Simulation summary

HSE06 ΔSCF gives a Si atom (bonded to 2 O at 1.61 to 1.62 Å and 2 Si at 2.42 to 2.45 Å; 0.6 Å from the defect's centre; 1.3 Å into the Si from the interface) at a regular Si-Si bond with added Cl (charge -1; 1.1 Å into the Si from the interface) in a stack of SiO2 on Si(001) (model 2) (remark: atoms' shifts narrowly missed their lab check; one small model of the interface; the passivant doesn't stay bonded at the defect; the frozen core made Si's shifts 12% too large in test molecules) a Si 2p binding energy shift with respect to the average in the interior of defect-free silicon of 1.30 eV.